W₆Mo intermetallic (space group R-3); MACE-MPA-0 (machine-learned potential) (remark: without LO-TO splitting); top zone-centre optical mode 222 cm-1
LiMgPdHg intermetallic (space group F-43m); GGA-PBE (remark: without LO-TO splitting); top zone-centre optical mode 331 cm-1
Ru₃Ag intermetallic (space group P4/mmm); MACE-MPA-0 (machine-learned potential) (remark: without LO-TO splitting); top zone-centre optical mode 157 cm-1
SnGe4C (space group P3m1); PET-MAD-S 1.6 (machine-learned potential) (remark: without LO-TO splitting); top zone-centre optical mode 623 cm-1
gold aluminum telluride (AuAlTe₂) (space group R3m); SevenNet-0 (machine-learned potential) (remark: without LO-TO splitting); top zone-centre optical mode 308 cm-1
CoCu intermetallic (space group P-6m2); GGA-PBE (remark: without LO-TO splitting); top zone-centre optical mode 259 cm-1
Ta2NbAl9 (space group C2/m); SevenNet-0 (machine-learned potential) (remark: without LO-TO splitting); top zone-centre optical mode 332 cm-1
Ru₂GeSi (space group P2₁); PET-OMat-S (machine-learned potential) (remark: without LO-TO splitting); top zone-centre optical mode 409 cm-1
FeCo₆ intermetallic (space group R-3m); MACE-MPA-0 (machine-learned potential) (remark: without LO-TO splitting); top zone-centre optical mode 233 cm-1
MoGeSi (space group Cmmm); MACE-MPA-0 (machine-learned potential) (remark: without LO-TO splitting); top zone-centre optical mode 371 cm-1
TiSnAs₂Te₂ (space group Imm2); PET-OMAD-S (machine-learned potential) (remark: without LO-TO splitting); top zone-centre optical mode 242 cm-1
NiCu4Al5 (space group Cm); MACE-MPA-0 (machine-learned potential) (remark: without LO-TO splitting); top zone-centre optical mode 378 cm-1
Au₂InSnBi₂ intermetallic (space group R3m); SevenNet-0 (machine-learned potential) (remark: without LO-TO splitting); top zone-centre optical mode 93 cm-1
scandium copper indium oxide (ScCu₂InO₄) (space group P-3m1); DFT-LDA (remark: without LO-TO splitting); top zone-centre optical mode 761 cm-1
Nb₂Cr₂CN (space group P4mm); PET-OMat-S (machine-learned potential) (remark: without LO-TO splitting); top zone-centre optical mode 603 cm-1
Hf₂Se₃S (space group Cm); PET-OMat-S+D3(BJ) (machine-learned potential) (remark: without LO-TO splitting); top zone-centre optical mode 292 cm-1